Simulation summary

We ran r2SCAN+rVV10 on the neutral H interstitial in Be2F5Rb [C2, #5] (32 atoms per supercell, pure elements as reference) and found that its defect formation energy is 2.49 eV. We ran r2SCAN+D3(BJ) on the (11-20) surface of As2HfMg [R-3m, #166] (11.4 Å slab) and found that its surface energy is 1.36 J/m2. When the (101) surface of Hg2S4Si [I-42m, #121] (15.1 Å slab) is calculated with rMS-RPBEl, the calculated smallest direct gap is 2.103 eV. We ran DFT-r2SCAN on GaLuO3 [Cmcm, #63] and found that its volume is 10.5 Å³/atom. We ran DFT-HSE06 on Cu2Ni6Pb11Sn [Pm, #6] and found that its density of states within about 0.4 eV of the Fermi level is 0.401 states/eV per atom. We ran DFT-HSE06 on Ag2BaS2SeSnTe [P1, #1] and found that its calculated band gap is 1.32 eV. We ran DFT-PBEsol on a neutral As vacancy in K2Sc2As2O [I4/mmm] (35-atom cell) and found that its density of states within about 0.4 eV of the Fermi level is 0.170 states/eV per atom. We ran r2SCAN+D3(BJ) on RhRuSnZn [F-43m, #216] and found that its density of states within about 0.4 eV of the Fermi level is 0.321 states/eV per atom. When the (100) surface of Al4CuNiRu2 [I4mm, #107] (10.0 Å slab) is calculated with DFT-PBEsol, the calculated band gap is 0.00 eV. When the (11-20) surface of CaHgBr2 [R-3m] (10.4 Å film) is calculated with DFT-r2SCAN, the ionization energy is 5.25 eV. We ran DFT-r2SCAN on the (100) surface of CaNiSi3 [I4mm, #107] (4.0 Å slab) (remark: doubtful) and found that its density of states within about 0.2 eV of the Fermi level is 0.536 states/eV per atom. When Ga2Al6As5Sb3 [Cm] is calculated with DFT-r2SCAN, the lattice constant a is 27.14 Å, the lattice constant b is 4.148 Å and the lattice constant c is 7.182 Å. We ran BEEF-vdW on a neutral Fe-on-Pd antisite (next to 4 Fe and 8 Pd) in FePd7 [I4/mmm] (32-atom cell) and found that its density of states within about 0.4 eV of the Fermi level is 1.028 states/eV per atom, its spin polarisation near the Fermi level is -26.00 %, its net spin moment of the cell is 23.9 μB and its largest spin moment on one atom is 3.223 μB. We ran DFT-HSE06 on O-site F (2-fold site) in rubidium iodate (RbIO3) [Pmn21, #31] (sublattice concentration 1/24) and found that its lattice constant a is 6.423 Å, its lattice constant b is 4.652 Å, its lattice constant c is 6.494 Å, its mean distance from the doped site to its nearest neighbour is 2.481 Å and its change in volume per atom is 1.003 %. When Ti-site Zr in titanium(II) sulfide (TiS) [P-6m2, #187] (sublattice concentration 1/18) is calculated with DFT-r2SCAN, the density of states within about 0.4 eV of the Fermi level is 0.271 states/eV per atom. When Zn-site Cu (site 4 of 5) in Mg3S5Se3Zn5 [Pm, #6] (sublattice concentration 1/10) is calculated with DFT-PBEsol (remark: doubtful: the moment doesn't fit the electron count, so bands are partly filled on this k-mesh), the net spin moment of the cell is 0.556 μB and the largest spin moment on one atom is 0.173 μB. When P substituting for Te in La6IrTe2 [P31m] (1 in 6) is calculated with PET-OMat-S (machine-learned potential), the substitution energy is 0.39 eV. When GeO6SiSn [P312, #149] is calculated with rigid-ion Morse (force field), the bulk modulus is 246 GPa. We ran DFT (LDA) on Mo3NbS4Se4 [P-6m2, #187] (remark: doubtful: it includes the strain energy of another functional's geometry) and found that its energy of formation is -0.91 eV/atom. We ran DD-r2SCANH on a neutral Zn antisite on the Te site in CaO5TeZn [C2/c, #15] (32-atom host supercell) and found that its calculated gap between filled and empty levels is 1.617 eV, its net spin moment of the cell is 2 μB and its largest spin moment on one atom is 0.960 μB. We ran DFT-r2SCAN on the (001) surface of perovskite gadolinium manganite (10.6 Å slab) (remark: not the ground state) and found that its largest spin moment on one atom is 6.937 μB. We ran DFT (LDA) on YSc2Al3N6 [P2/m] (remark: doubtful: it includes the strain energy of another functional's geometry) and found that its energy of mixing from YSc5N6 and YAl5N6 in the P2/m structure is 158.7 meV/atom. We ran optB88-vdW on Mo-site Y in 2H-molybdenum(IV) selenide (sublattice concentration 1/8) (remark: doubtful: it includes the strain energy of another functional's geometry) and found that its substitution energy is 0.30 eV. We ran rev-vdW-DF2 on a two-dimensional crystal of HfMoSe10Sn3 [Cm, #8] (2L) and found that its density of states within about 0.2 eV of the Fermi level is 0.295 states/eV per atom. We ran optB88-vdW on beta-niobium subcarbide [P-31m, #162] and found that its density of states within about 0.4 eV of the Fermi level is 0.502 states/eV per atom. We ran BEEF-vdW on the neutral B interstitial in C5HfTa5 [C2/m, #12] (33-atom host supercell) and found that its density of states within about 0.4 eV of the Fermi level is 0.301 states/eV per atom. When a neutral missing Sn atom in AgMn2Se4Sn [I-42m, #121] (32-atom host supercell) is calculated with DFT (LDA), the density of states within about 0.4 eV of the Fermi level is 0.165 states/eV per atom, the net spin moment of the cell is 0.000 μB and the largest spin moment on one atom is 4.354 μB. When Al2Ni2Sc [P4/nmm, #129] is calculated with PBEsol+DMFT, the calculated band gap is 0.00 eV. When Ga4NP2Sb [P3m1, #156] is calculated with r2SCAN+SOC, the density of states within about 0.4 eV of the Fermi level is 0.097 states/eV per atom. When AuIn3Pd5 [P63/mcm, #193] is calculated with MS-PBEl, the density of states within about 0.4 eV of the Fermi level is 0.353 states/eV per atom. We ran SevenNet-0 (machine-learned potential) on Cs2IrFCl5 [I4mm] and found that its energy of formation is -1.47 eV/atom. We ran DFT-r2SCAN on Al2In3NAs3Sb [Cm] and found that its energy of mixing from Al5NAs3Sb and In5NAs3Sb in the Cm structure is -53.58 meV/atom.